crystal & symmetry & system & method & remark & result \\
\hline
Na₂Au₂Zn & I4/mmm & - & r²SCAN & - & calculated bandgap 0.0 eV \\
Hf₂TiSiO₈ & I4̄ & - & HSE06 & - & calculated bandgap 4.9 eV \\
ZnWO₄ & P2/c & - & HSE06 & - & calculated lowest direct bandgap 4.44 eV; calculated E_gap with SO coupling 4.41 eV \\
matsubaraite (Sr₄Ti₅Si₄O₂₂) & C2/m & - & r²SCAN & - & crystallographic density Dx 4.11 g/cm^3; energy relative to competing phases -8 meV per atom; E_coh per atom 6.51 eV/atom \\
CuCdAuSiTe4 & Pc & - & AMSET without the carriers' screening of phonons (r2SCAN's bands fitted to HSE06's, with spin-orbit coupling) & - & relative contribution of polar optical phonons to electron scattering in the pure crystal at 300 K 95 %; ratio of the maximum n-type power factor along the best axis to the worst-axis power factor at the same carrier concentration (AMSET, 300 K) 1.2; maximum n-type power factor along the best axis at 300 K (AMSET) 6.1 μW/(cm K²); electrical conductivity at an electron concentration of 10¹⁹ cm⁻³ and 300 K (AMSET) 664 S/cm; electron drift mobility μ computed using AMSET at a carrier density of 10¹⁹ cm⁻³ and 300 K 414 cm²/Vs \\
PoSe₃ & P3̄m1 & - & optB86b-vdW & - & calculated lowest direct bandgap 0.08 eV \\
V₃CrCoB₄(311̄) surface & Cm & without spin polarization & r²SCAN & - & E_surf 3.4 J/m2 \\
sodalite-type SrB₃C₃ & - & - & phonons alone in r2SCAN, at 300 K & - & mean free path of conduction electrons at 300 K with the r2SCAN meta-GGA 3.6 nm \\
YbCuZn₂ & Cmcm & - & r²SCAN & - & crystallographic density Dx 8.87 g/cm^3; energy relative to competing phases 14 meV per atom; E_coh per atom 2.52 eV/atom; density of states at the Fermi level 0.71 per eV per atom \\
GdYO₂Te & I4mm & - & r2SCAN with the gap of HSE06, with independent particles & - & film k at 193 nm 2.00; index of refraction of the film at 193 nm 2.06 \\
CaDyLuTa₂WN₆ & C222₁ & - & HSE06 & 4f levels left out & calculated lowest direct bandgap 0.97 eV \\
Ti2Nb6Al & P-31m & - & a learned potential, on a structure that the potential relaxed and DFT didn't & - & volume of the MLFF-optimized structure without DFT optimization 17.46 Å³ per atom; energy of formation ΔEf from a machine-learned interatomic potential at the geometry optimized with that potential rather than DFT -0.034 eV/atom; energy relative to competing phases from a machine-learning potential, on a geometry optimized with the potential but not with DFT 82 meV per atom \\